splitting of surface-bound CH₃CH₂I into surface-bound CH₂CH₂I and H on the rhodium (111) surface already carrying 1.9 cyclopentadienyl ligands per square nanometer, 1.57 nm² cell by r2SCAN+rVV10//rev-vdW-DF2 (remark: the same calculation in rev-vdW-DF2 missed its lab check on clean surfaces' barriers; an adsorbed state may be short-lived; only an estimate, as no saddle converged; the slab's lower magnetic state isn't used; further bonds break past the saddle) => ETS − E(separately adsorbed products) 0.67 eV
gallium nitride, iridium at an interstitial site (Irᵢ), charge +3 by r²SCAN (remark: such values missed their lab check, which had only other elements) => Ga 2p binding-energy shift from the defect-free crystal in the initial-state approximation (average of 3 atoms 2.3 Å from the defect center) 2.14 eV, Ga 2p binding-energy shift from the defect-free crystal in the initial-state approximation (average of 3 atoms 2.8 Å from the defect center) 1.35 eV, Ga 2p binding-energy shift from the defect-free crystal in the initial-state approximation (average of 3 atoms 3.8 Å from the defect center) 1.10 eV
non-crystalline In-Zn oxide of metal composition In:Zn = 1:2, O atom (bonded to 2 In and 2 Zn; to 2 In and 3 Zn without the defect; 2.38 Å from the defect) at interstitial H (charge -1; as a hydroxyl; nearest metals Zn at 2.5 Å, Zn at 2.6 Å, Zn at 2.7 Å, Zn at 2.8 Å and Zn at 2.9 Å) by LAK on r2SCAN geometries (remark: such values missed their lab check; a learned potential made the glass; it may ionize in a larger cell; metals trap two of the electrons, and in HSE06 such forms are almost never as stable as charge +1; includes a lasting rearrangement of the glass) => electric quadrupole coupling constant C_Q of the O-17 nucleus -3.33 MHz
titanium diboride (P6/mmm, No. 191), bound C–vacancy pair, with the vacancy on the B site,, C next to 3 B by PBEsol on rescaled r2SCAN geometries (remark: not checked against measurements) => interstitial C–vacancy binding energy without zero-point correction (positive = attractive) 8.03 eV, trapping energy of interstitial carbon at the vacancy (positive if trapping is favourable, including r2SCAN zero-point energy) 8.03 eV
w-AlN(0001) capacitor (Pt(111) electrodes, shorted, V = 0), 8 cation planes thick, fcc Pt strained to fit the film, abrupt single-domain model, with 1/3 N added for each outermost cation at its top interface, polarized toward the top interface by TASK on r2SCAN+rVV10 geometries (remark: the same calculation in HSE06 missed its lab check; an electrode reconstructed) => φBn at the interface where P points from the electrode into the film 4.39 eV, Φn (P pointing toward the interface) 3.87 eV, p-type SBH (polarization away from the interface) 1.61 eV, hole Schottky barrier height with polarization pointing toward the interface 2.13 eV
ZrSiO4 (I41/amd), interstitial Ni, with the pure elements as reservoirs by rev-vdW-DF2 with HSE06 band edges (remark: a lower state may be missing; not checked against measurements) => formation energy (EF = Eg/2) 3.15 eV, favored charge state for the Fermi level at the gap center 1 e
OH-terminated amorphous InGaZnO₄ (6.9 OH nm⁻²), band of the Ga-O stretch of OH bonded to Ga (the lower in wavenumber of 2 such; one mode per cell) at the reacting site before the step O-H* + Si(OEt)4 → O-Si(OEt)3* + EtOH, 1.2 nm² cell by rev-vdW-DF2 (remark: not checked against measurements; one small patch, and a learned potential made the glass) => IR band intensity per simulation cell (electric field along the surface normal) 9.8 km/mol
bare TiN(100), ordered monolayer of the phosphonic acid C12H24F3O3P (R-PO(OH)2 → RPO3H* + ½ H2, R = 12,12,12-trifluorododecyl), 3.2 molecules per nm², 2 per cell by optB88-vdW on rev-vdW-DF2 geometries (remark: not checked against measurements) => SAM formation energy per molecule vs the unfunctionalized surface and gas-phase precursor (negative if exothermic) -4.56 eV